Computed values

CuNi3 (space group Cmmm), neutral nickel-site vacancy (next to 4 Cu and 8 Ni), supercell size: 32 atoms, chemical potential limit: Ni-rich | SOGGA (remark: doubtful: it includes the strain energy of another functional's geometry) | defect formation enthalpy ΔHf: 1.7 eV
CaCuGe2Pt (space group I-4m2), (100) surface, film thickness 4.2 Å | rev-vdW-DF2 | work function: 3.9 eV